First-principles data

compound	symmetry	case	theory	remark	result
Co2 Cu3 Ti3 (10-10)	P-62m	slab thickness = 5.6 Å	HSE06	-	density of states within about 0.2 eV of the Fermi level 0.720 states/eV per atom
ordered FeGa$_{0.2}$Al$_{0.8}$ (1 1 0)	P4/mmm	slab thickness = 4.0 Å	HSE06	doubtful: it includes the strain energy of another functional's geometry	surface energy 0.6 J/m2